Task: estimate the r2SCAN result for B substituting for Si at the Σ9 (221)[1-10] symmetric tilt grain boundary in diamond-cubic Si (substituting for Si 3.9 Å from the boundary plane, charge -1, one solute atom per 1.33 nm²) (remark: not checked against measurements; no finite-size charge correction).
Answer: dopant or impurity segregation energy, bulk Si substitutional site as zero (negative if trapped) 0.02 eV